DFT results

Within rev-vdW-DF2, zinc-blende InP (F-43m) (+1.5% uniaxial strain along [001]) is found to have a total energy per atom referenced to zero strain of 0.992 meV atom⁻¹ and a uniaxial normal stress (compression negative) of 0.816 GPa.

Within LDA, MgZnO2 (P4/mmm) (+2.4% biaxial strain in the (110) plane, other dimensions held) is found to have a total energy per atom referenced to zero strain of 13.05 meV atom⁻¹ and an average in-plane stress (tensile positive) of 8.655 GPa.

wurtzite SiC (-1.5% biaxial strain in the (10-10) plane) was studied in PBE+D3(BJ), where its total energy per atom referenced to zero strain equals 8.400 meV atom⁻¹ and its average in-plane stress (tensile positive) equals -8.773 GPa.

ceria (CeO2) (Fm-3m) (-1.5% biaxial strain in the (001) plane) was studied in r²SCAN, where its total energy per atom referenced to zero strain equals 8.566 meV atom⁻¹ and its average in-plane stress (tensile positive) equals -6.358 GPa.

Within PET-OMat-S (machine-learned potential), AlBP2 (P-4m2) (-1.5% biaxial strain in the (110) plane) is found to have a total energy per atom referenced to zero strain of 4.801 meV atom⁻¹ and an average in-plane stress (tensile positive) of -3.233 GPa.

cubic AlP (-1% biaxial strain in the (001) plane) was studied in GGA-PBEsol, where its total energy per atom referenced to zero strain equals 1.687 meV atom⁻¹ and its average in-plane stress (tensile positive) equals -1.296 GPa.

BeZnS2 (P3m1) (+3% biaxial strain in the (0001) plane) was studied in PET-MAD-S 1.6 (machine-learned potential), where its total energy per atom referenced to zero strain equals 16.31 meV atom⁻¹ and its average in-plane stress (tensile positive) equals 4.871 GPa.

Within SCAN, zincblende CdTe (+3% biaxial strain in the (001) plane) is found to have a total energy per atom referenced to zero strain of 7.378 meV atom⁻¹ and an average in-plane stress (tensile positive) of 1.103 GPa.

Within PET-OMAD-S+D3(BJ) (machine-learned potential), tetragonal B2AsSb (P-4m2) (-2.25% biaxial strain in the (001) plane, other dimensions held) is found to have a total energy per atom referenced to zero strain of 14.27 meV atom⁻¹ and an average in-plane stress (tensile positive) of -7.002 GPa.

3R-CuAlO2 (-1% biaxial strain in the (0001) plane) was studied in rigid-ion Morse (force field), where its total energy per atom referenced to zero strain equals 2.461 meV atom⁻¹ and its average in-plane stress (tensile positive) equals -4.086 GPa.

hexagonal Na3P (P63/mmc) (+2% biaxial strain in the (0001) plane) was studied in PET-MAD-S 1.6 (machine-learned potential), where its total energy per atom referenced to zero strain equals 4.052 meV atom⁻¹ and its average in-plane stress (tensile positive) equals 1.343 GPa.

stishovite (SiO2) (P4_2/mnm) (-3.6% uniaxial strain along [110]) was studied in non-SCC DFTB (tight binding), where its total energy per atom referenced to zero strain equals 21.65 meV atom⁻¹ and its uniaxial normal stress (compression negative) equals -26.94 GPa.

Within PBEsol+D3, B4 ZnO (-2% uniaxial strain along [0001]) is found to have a total energy per atom referenced to zero strain of 2.356 meV atom⁻¹ and a uniaxial normal stress (compression negative) of -2.830 GPa.

zincblende GaP (+1% biaxial strain in the (001) plane, other dimensions held) was studied in GFN1-xTB (tight binding), where its total energy per atom referenced to zero strain equals 2.141 meV atom⁻¹ and its average in-plane stress (tensile positive) equals 1.519 GPa.

B2 CoAl (+2.25% uniaxial strain along [110]) was studied in EAM (force field), where its total energy per atom referenced to zero strain equals 4.763 meV atom⁻¹ and its uniaxial normal stress (compression negative) equals 6.288 GPa.

half-Heusler TiCoSb (+2.4% biaxial strain in the (001) plane) was studied in WC, where its total energy per atom referenced to zero strain equals 16.96 meV atom⁻¹ and its average in-plane stress (tensile positive) equals 6.950 GPa.